| compound | symmetry | system | measured | theory | result |
|---|---|---|---|---|---|
| CH2ClI | Pna2_1 | - | - | PBE0 | computed minimum direct band gap 5.386 eV |
| Pb4CdS5 | R-3m | - | - | HSE06 | computed minimum direct band gap 1.081 eV |
| Mg2Zn4SSe5 | Cm | - | - | HSE06 | computed minimum direct band gap 2.803 eV |
| SnSO3 | P21/m | on the lattice of PbSO3 | - | HSE06@PBE | computed minimum direct band gap 3.782 eV |
| SrInAlF6 | P312 | - | - | HSE06 | computed minimum direct band gap 5.161 eV |
| chalcopyrite AISe | - | +2.4% [001] uniaxial strain, lateral dimensions fixed | unstrained AgInSe2 (chalcopyrite, I-42d): band gap 1.24 eV (direct) | evGW0@r2SCAN | computed minimum direct band gap 0.701 eV; median optical transition energy E_med 4.579 eV |
| As4TeO7 | P-1 | - | - | LDA | computed minimum direct band gap 1.472 eV |
| calcium squarate | I4_1/amd | +0.8% uniaxial strain parallel to [100] | - | PBEsol | computed minimum direct band gap 3.775 eV |
| C3H12InN | R3m | - | - | PBEsol+D3(BJ) | computed minimum direct band gap 4.687 eV |
| PCl5 | P4/nmm | - | - | HSEsol | computed minimum direct band gap 2.473 eV |
| C2H8FN4O4P | Cc | -2.4% uniaxial strain along [001], other dimensions held | - | DD-r2SCANH | computed minimum direct band gap 9.277 eV |
| SnPSe | Pnna | ε_biax = -3% in the (001) plane, all other strains zero | - | HSE06 | computed minimum direct band gap 2.219 eV |